| crystal | symmetry | functional | N(E_F) [per eV per atom] |
|---|---|---|---|
| ZrTi4In3 | P4/mmm | r2SCAN meta-GGA | 0.72 |
| TiFe3Rh4 | P4/mmm | r2SCAN meta-GGA | 0.96 |